First-principles data

Q: What does r2SCAN+rVV10 with HSE06 band edges give for Be on Al's site in MgAl2S4 (space group R-3m) (remark: further charges may be stable)?
A: The emission width at 300 K (electron capture at charge 0) is 0.44 eV.